DFT results

| compound | symmetry | case | theory | surface energy σ [J m⁻²] |
|---|---|---|---|---|
| Al2Cu intermetallic | Immm, no. 71 | (001) face, 16.6 Å film | PET-MAD-S 1.6 (machine-learned potential) | 1.16 |
| cobalt silver silicide CoAgSi4 | R-3m, no. 166 | (11-20) face, 5.7 Å film | DFT-PBEsol | 1.24 |
| TiNiCu intermetallic | I4mm, no. 107 | (110) face, 6.5 Å film | SevenNet-l3i5 (machine-learned potential) | 1.45 |
| niobium arsenide NbAs2 | C2/m, no. 12 | (100) face, 16.3 Å film | DFT-PBEsol | 1.67 |